Calculated properties

formula, symmetry, theory, result
Ca4RhP, P4/mmm, r²SCAN, site moments (P) 0.03 μB
PuCs4F10, C2/m, r2SCAN+U, site moments (Pu) 2.78 μB
NiAuSe4, P2/m, r²SCAN, site moments (Ni) 0.87 μB
C28H24CoN6O8, P-1, r2SCAN+rVV10, site moments (Co) 2.60 μB
Pu2NpLi3Se6, C2/m, r²SCAN, site moments (Np) 3.70 μB; site moments (Pu) 4.85 μB
FeMnMgO4, P4122, r2SCAN+U, site moments (Mn) -3.36 μB; site moments (Fe) 3.97 μB
CrCo2InC, P4/mmm, r²SCAN, site moments (Cr) 1.94 μB; site moments (Co) 0.99 μB; site moments (In) -0.07 μB; site moments (C) -0.13 μB
KReF6, R-3m, r²SCAN, site moments (Re) 0.91 μB; site moments (F) 0.06 μB
Ce4WO10, I4/m, r2SCAN+U, site moments (Ce) 0.04 μB; site moments (W) 1.14 μB
TiPu3K4Te8, R-3m, r2SCAN+rVV10, site moments (Pu) 4.98 μB; site moments (Ti) 0.99 μB
Fe2RhGe, F-43m, r²SCAN, site moments (Rh) 0.39 μB; site moments (Ge) -0.05 μB
MnMgNaCl6, C2/c, r2SCAN+U, site moments (Mn) 3.81 μB
Pt9IrRh2, P4/mmm, r²SCAN, site moments (Rh) 0.38 μB; site moments (Ir) -0.07 μB
TiInBa2O6, Fm-3m, r²SCAN, site moments (Ti) -0.04 μB; site moments (O) 0.17 μB
NaPuWO8Se, I-4, r²SCAN, site moments (Pu) 4.45 μB
ZrCrMn, Imma, r²SCAN, site moments (Zr) 0.07 μB; site moments (Cr) 2.77 μB; site moments (Mn) -3.11 μB
CuNi15Ti4, P4/mmm, r²SCAN, site moments (Cu) 0.06 μB
FeRhPt2, P4/mmm, r²SCAN, site moments (Fe) 3.50 μB; site moments (Rh) 0.67 μB; site moments (Pt) 0.34 μB
GaFe6Ge, P-6m2, r²SCAN, site moments (Ga) -0.15 μB; site moments (Ge) -0.13 μB
Cr3CoY4O12, P-1, r2SCAN+U, site moments (Co) 0.09 μB
Cs2RbCaF6, Fm-3m, r²SCAN, site moments (Rb) 0.04 μB; site moments (F) 0.16 μB
NpCaF6, Fm-3m, r²SCAN, site moments (Np) 2.57 μB
LaY6Sc2, P-62m, r²SCAN, site moments (La) 0.42 μB; site moments (Sc) 0.31 μB
NpHgAgCl6, P312, r2SCAN+rVV10, site moments (Np) 3.64 μB
Pd14FeW, P4/mmm, r²SCAN, site moments (W) -0.11 μB; site moments (Fe) 3.58 μB
Mn9Mo2Zr, Cm, r²SCAN, site moments (Zr) -0.12 μB
C20H14CuN10O14S4, P-1, r2SCAN+rVV10, site moments (Cu) 0.67 μB
YSc5, Cm, r²SCAN, site moments (Y) 0.32 μB
IrNiCu2O6, R3, r2SCAN+U, site moments (Ni) 1.62 μB; site moments (Ir) -0.54 μB
CuMn7P12O48, P1, r2SCAN+U, site moments (Cu) -1.03 μB
Fe3NiPt2, C2/m, r²SCAN, site moments (Ni) 0.85 μB; site moments (Pt) 0.35 μB
BiNi2Sc5, I4/mcm, r²SCAN, site moments (Ni) -0.04 μB